First-principles data

| Compound | Space group | Case | Functional | Remark | Result | expt. |
|---|---|---|---|---|---|---|
| CoSmSrO4 | I4mm, No. 107 | - | r2SCAN+U | - | ρ$_{calc}$ 7.04 g cm⁻³; energy relative to the most stable decomposition products 0 meV per atom | - |
| rhombohedral SrGeN | R$\bar{3}$m, #166 | - | r2SCAN+rVV10 | - | formation energy per atom -0.66 eV per atom | - |
| Rb2NdP5O15 | Cc | (010) surface | r2SCAN | - | specific surface energy 0.77 J/m² | - |
| Sc6Ni2Si | Immm | - | r2SCAN | - | width of the energy window where the principal components of Re ε differ in sign 0.00 eV; CIELAB chroma C*$_{ab}$ 4; L* colour parameter 77; colour coordinate a* -1; b* component in CIE L*a*b* color space 3; lowest plasma energy E$_{p}$ over electric-field directions 1.40 eV | - |
| orthorhombic Y$_{3}$TaO$_{7}$ (yttrium tantalum oxide) | C222$_{1}$, #20 | - | HSE06 | - | lattice thermal conductivity along the a axis at room temperature from the Boltzmann transport equation with HSE06 2.46 W/(m K); lattice contribution to the thermal conductivity along b at room temperature (Boltzmann transport, HSE06 hybrid functional) 2.59 W/(m K); κ$_{L}$,c (300 K, BTE, HSE06) 3.60 W/(m K); HSE06 BTE mean free path Λ$_{50}$ at 50% thermal conductivity accumulation at room temperature 23.2 nm; average lattice thermal conductivity without isotope scattering at room temperature from the Boltzmann transport equation using HSE06 2.88 W/(m K); four-phonon scattering rate normalized to the total rate for heat-carrying phonons at room temperature (BTE at the HSE06 level) 13.3 % | - |
| orthorhombic SrPrCuSe$_{3}$ (strontium praseodymium copper selenide) | Pnma, #62 | (100)-oriented surface | r2SCAN+rVV10 | - | specific surface energy 0.75 J/m² | - |
| rhombohedral YbPSe$_{3}$ | R$\bar{3}$, #148 | - | HSE06+D3 | - | highest Γ-point phonon frequency without LO–TO splitting (HSE06) 517 cm-1; HSE06-calculated ratio of the strongest infrared line's strength to the summed strength of all lines 68 %; integrated molar absorption coefficient of the strongest IR line at the HSE06 level 424 km/mol per formula unit; volume-normalised total infrared band strength at the HSE06 level 4.96 km/mol per Å³; wavenumber of the most intense infrared band calculated with HSE06 461 cm-1 | - |
| cubic intermetallic ScSn$_{3}$ | Pm$\bar{3}$m, #221 | - | r2SCAN | - | intermediate-to-maximum principal plasma frequency ratio 1; solar-weighted absorptance of a planar surface 25 %; visible light transmittance of a film 10 nm thick 14 %; −ε′/ε″ (633 nm) 0.53; reflectivity at 633 nm 70 %; absolute reflectance anisotropy between polarizations at 633 nm 0 points | - |
| triclinic CsSb$_{2}$S$_{4}$ | P$\bar{1}$, #2 | - | r2SCAN with independent particles and HSE06's gap, at long wavelengths | - | long-wavelength birefringence in the independent-particle approximation 0.321; independent-particle refractive index in the long-wavelength limit 2.80 | - |
| tetragonal Ni$_{34}$Ti$_{3}$O$_{40}$ (nickel titanium oxide) | I4/mmm, #139 | - | r2SCAN+U | - | ρ$_{calc}$ 6.29 g cm⁻³; energy relative to the most stable decomposition products 33 meV per atom | - |
| orthorhombic Ba$_{2}$InGaO$_{5}$ (barium indium gallium oxide) | Imma, #74 | - | r2SCAN | - | high-frequency dielectric constant ε$_{∞}$ (r2SCAN) 3.96 | - |
| Bi2In4S9 | P-3c1 | - | HSE06 | - | total magnetic moment per atom 0.00 Bohr magnetons per atom | - |
| Au4SnO4 | P42/n | - | r2SCAN | - | shear modulus 5 GPa; Young's modulus of elasticity 15 GPa | - |
| Mg3SeS2 | P-3m1 | temperature: 300 | r2SCAN | - | lattice thermal conductivity κ$_{L}$ in the c direction at room temperature from the phonon BTE with the r2SCAN functional 5.12 W/(m K) | - |
| hexagonal RaPb$_{3}$O$_{4}$ (radium lead oxide) | P$\bar{6}$2c, #190 | - | HSE06 | - | V/N 22.1 Å3/atom | - |
| MgTi4N5 | C2/m | double counting: following, bands: r2scan, kelvin: 600, wavelength: 5000 | r2SCAN+DMFT at 600 K with no U on the anions | - | computed paramagnetic-state gap in the dynamical mean-field theory calculation of optical properties 0.0 eV; reflectance at a wavelength of 5000 nm from dynamical mean-field theory 94 %; optical absorption coefficient α at λ = 5000 nm (DMFT) 44.3 per μm; DMFT optical spectral weight below 0.5 eV relative to band theory 92 %; solar absorptance α$_{s}$ of a planar surface (DMFT) 44.8 %; DMFT luminous transmittance of a 10 nm thick metallic film 75 % | - |
| MgMnO$_{3}$ ilmenite | - | - | r2SCAN+U, with HSE06's ε∞ | - | highest optical phonon frequency for q → 0 including the nonanalytic term 746 cm-1; inverse effective dielectric constant (1/ε$_{∞}$ − 1/ε_0) 0.117 | - |
| orthorhombic Ta$_{4}$NbB$_{6}$ (tantalum niobium boride) | Cmmm, #65 | (131)-oriented surface | r2SCAN | - | specific surface energy 2.97 J/m² | - |
| trigonal CdNi$_{2}$F$_{6}$ (cadmium nickel fluoride) | P$\bar{3}$1m, #162 | - | r2SCAN+U | the magnetic order is undecided | total magnetic moment per atom 0.00 Bohr magnetons per atom | - |
| triclinic Cu$_{2}$ZnSiSeS$_{3}$ | P1, #1 | - | an optimally tuned hybrid (PBE-based, with a spin-orbit correction) | - | computed lowest direct band gap minus fundamental band gap from the optimally tuned hybrid 0.00 eV | - |
| tetragonal LiNdSb$_{2}$ (lithium neodymium antimonide) | P4/nmm, #129 | - | r2SCAN | - | formation energy per atom -1.00 eV per atom | - |
| rhombohedral intermetallic Sc$_{3}$MgCu$_{4}$ | R$\bar{3}$m, #166 | - | r2SCAN | - | shear modulus 47 GPa; Young's modulus of elasticity 121 GPa | - |
| orthorhombic Gd$_{4}$Mo$_{4}$O$_{11}$ (gadolinium molybdenum oxide) | Pbam, #55 | - | r2SCAN+U | - | ρ$_{calc}$ 7.65 g cm⁻³; energy relative to the most stable decomposition products 112 meV per atom | - |
| LiNbO3-type LiTaO$_{3}$ | - | - | Boltzmann equation in r2SCAN | - | wave-like tunneling fraction of the lattice thermal conductivity at room temperature from the Boltzmann transport equation with r2SCAN 6.28 %; ratio of the largest to the smallest principal lattice thermal conductivity at room temperature calculated with r2SCAN 1.4; lattice thermal conductivity along the least conductive direction at room temperature (r2SCAN) 5.92 W/(m K); mean relative phonon linewidth at room temperature (r2SCAN) 2.6 %; orientation-averaged phonon thermal conductivity at room temperature from r²SCAN Boltzmann transport calculations 6.71 W/(m K) | thermal conductivity 4.2 W/(m K) (single crystal) |
| tetragonal Ca$_{4}$ZnO$_{5}$ (calcium zinc oxide) | I4, #79 | - | r2SCAN | - | low-frequency dielectric constant 21.5 | - |
| trigonal Ti$_{6}$O (titanium oxide) | P$\bar{3}$1c, #163 | - | anisotropic Eliashberg theory in PBEsol | - | T$_{c}$ obtained by solving the anisotropic Eliashberg equations 1.0 K | - |
| tetragonal WSi (tungsten silicide) | P4/nmm, #129 | (110)-oriented surface | r2SCAN | - | specific surface energy 2.47 J/m² | - |
| Cd3Mn2Te5 | I-4m2 | - | r2SCAN | - | formation energy per atom -0.57 eV per atom | - |
| rhombohedral ordered Mg$_{0.8}$Zn$_{0.2}$Se | R3m, #160 | - | r2SCAN+rVV10 | - | V/N 25.3 Å3/atom | - |
| monoclinic SmBi$_{3}$S$_{6}$ (samarium bismuth sulfide) | P2$_{1}$/m, #11 | - | r2SCAN+rVV10 | - | V/N 23.9 Å3/atom | - |
| ottemannite Sn2S3 | Pnma | (001) surface | r2SCAN+rVV10 | - | specific surface energy 0.22 J/m² | - |
| CuCr2O4 | I41/amd | - | Meep, on r2SCAN+U with the gap of HSE06 | - | wire-grid polarisation extinction ratio for 365 nm light 6.7 dB; wire grid polarizer transmission (365 nm) 72 % | - |